Calculated properties

[r2SCAN+rVV10] rhombohedral SrSO3 [R3m]: formation energy per atom = -2.27 eV atom⁻¹; vs experimental value: SrSO3 (phase not stated): formation enthalpy -1177 kJ/mol, or -2.44 eV/atom (298 K)
[DFT (PBE)] tetragonal TbCo2Ge2 [I4/mmm]: formation energy per atom = -0.61 eV atom⁻¹
[r2SCAN meta-GGA] orthorhombic Cr2SeSBr [Pnma]: net spin moment = 0.00 μB per atom
[r2SCAN+rVV10] tetragonal TlAg2AsS4 [I-42m]: theoretical E_g^dir = 1.40 eV
[r2SCAN meta-GGA] tetragonal In [I4/mmm]: net spin moment = 0.00 μB per atom
[r2SCAN meta-GGA] RbTlAlF5 [Pmmm]: volume = 18.1 A^3/atom
[r2SCAN meta-GGA] Pd2RhSe6 [P-31m]: formation energy per atom = -0.38 eV atom⁻¹
[HSE06 hybrid DFT] rhombohedral Mg5SeS4 [R-3m]: theoretical energy band gap = 2.95 eV